RhLaSr₂O₆ [P2₁/c, monoclinic]
functional: r2SCAN
Sr-4d N(EF) per eV per Sr atom: 0.046
La-5d N(EF) per eV per La atom: 0.089
La-4f N(EF) per eV per La atom: 0.036
Rh-4d N(EF) per eV per Rh atom: 1.77
O-2p N(EF) per eV per O atom: 0.22

La3CoSn3 [C2/m]
functional: r2SCAN
La-5d N(EF) per eV per La atom: 0.50
La-4f N(EF) per eV per La atom: 0.042
Co-3d N(EF) per eV per Co atom: 0.29
Sn-5s N(EF) per eV per Sn atom: 0.010
Sn-5p N(EF) per eV per Sn atom: 0.16